Q: What does PET-OMat-S+D3(BJ) (machine-learned potential) give for a two-dimensional structure of BiSbTe3 (space group P2/m) (2-layer-thick film)?
A: The cleavage energy E_cl is 0.39 J/m².